Computed values

Crystal & Space group & Case & Theory & Remark & Result & measured \\
\hline
In3Se2S & Cm & sheet, 2 layers & PBE0@PBE & - & calculated band gap 2.45 eV & - \\
(11$\bar{2}$0)-oriented Ca$_2$SbCl surface & P3m1 & 4.6 Å film & DFT-PBEsol & - & electron affinity 2.78 eV & - \\
BaIn4 & - & (100) film, about 7 Å thick, with Al for the outermost In & DFT-PBE & - & work function 3.77 eV & - \\
CoAl$_5$ & P2/m & - & DFT-r2SCAN & - & density of states within about 0.2 eV of the Fermi level 0.352 states/eV per atom & - \\
Ta$_2$WMoN$_4$ & P$\bar{6}$m2 & Pb dopant on a W site (Pb$_{\mathrm{W}}$), 1 in 4 & DFT-PBEsol & - & density of states within about 0.4 eV of the Fermi level 0.396 states/eV per atom & - \\
(001)-oriented rutile-type MoO$_2$ surface & - & 5.4 Å film & DFT-r2SCAN & - & work function 4.38 eV & MoO2 (P21/c): work function 5.9 eV (photoemission spectroscopy) \\
InGa$_3$Te$_2$SeS & - & 2D sheet & PBE+D3(BJ) & doubtful: it includes the strain energy of another functional's geometry & energy of mixing from In4Te2SeS and Ga4Te2SeS as such sheets 17.30 meV/atom & - \\
(110)-oriented SnHfO$_4$ surface & I4$_1$md & 4.8 Å film & DFT (LDA) & doubtful: it includes the strain energy of another functional's geometry & surface energy 1.59 J/m² & - \\